Simulation summary

Calculations on an H atom (of a hydroxyl; nearest O at 0.979 and 1.76 Å; its O has Zn at 1.98 Å (which has 4 O), Zn at 2.15 Å (4 O), In at 2.16 Å (5 O)) at interstitial H (charge -1; as a hydroxyl; nearest metals Zn at 2.3 Å, Zn at 2.4 Å, Zn at 2.5 Å, In at 2.9 Å and Zn at 2.9 Å) in amorphous In-Ga-Zn oxide (In:Ga:Zn = 5:1:6) with HSE06 on r²SCAN geometries (remark: such values missed their lab check, which had only other elements; a learned potential made the glass; it may ionize in a larger cell; metals trap two of the electrons, and in HSE06 such forms are almost never as stable as charge +1; includes a lasting rearrangement of the glass) yield a ²H quadrupolar coupling constant (C_Q) of 0.253 MHz and a quadrupolar asymmetry parameter η_Q of 0.03.
Calculations on interstitial H in amorphous In2O3 (in cells of 150 atoms) (mean over sites) with DFT-r2SCAN (remark: a learned potential made the glass; not checked against measurements; the RPA puts such levels lower in energy; some of its traps are shallow in r2SCAN, and may ionise in a larger cell) yield a transition level ε(+/-) measured down from the CBM of -1.44 eV and an E_c − E(+1/-1), both charge states taken after any downhill hop of -1.48 eV.